DFT (PBEsol) gives Al2CTe (P-4m2) a heat of formation of 0.0 eV atom⁻¹.